{"compound": "monoclinic HfO2", "system": "Ca_Hf, q = -2", "method": "r²SCAN", "d(Ca–O) to the closest O atom [angstrom]": 2.20, "Ca–O stretching force constant for the nearest O atom [eV/Å²]": 5.3, "Ca–O distance to the 2nd nearest O atom [angstrom]": 2.20, "bond-stretching force constant between calcium and its 2nd closest oxygen atom [eV/Å²]": 4.9, "3rd shortest Ca–O interatomic distance [angstrom]": 2.26, "Ca–O bond-stretching force constant k (3rd closest O atom) [eV/Å²]": 3.9}
{"compound": "ZnInGaO4", "space_group": "R3m", "system": "Ca_Ga, modeled as ordered, charge state q = -1", "method": "HSE", "remark": "its small supercell probably lowers the symmetry", "Ca–O distance to the 3 nearest O neighbors [angstrom]": 2.15, "force constant k of the Ca–O stretch (3 nearest O atoms) [eV/Å²]": 7.7, "separation between calcium and its 4th closest neighboring oxygen atom [angstrom]": 2.19, "spring constant along the line from calcium to the 4th closest oxygen atom [eV/Å²]": 5.7, "separation between calcium and its 5th closest neighboring oxygen atom [angstrom]": 2.24, "spring constant along the line from calcium to the 5th closest oxygen atom [eV/Å²]": 4.6}